DFT results

Q: What does DFT-r2SCAN give for Ni5Al2 intermetallic [Cccm, orthorhombic]?
A: The density is 7.19 g/cm³, the energy above competing phases is 105 meV/atom, the cohesive energy is 4.70 eV/atom and the states at Fermi level is 0.50 per eV per atom.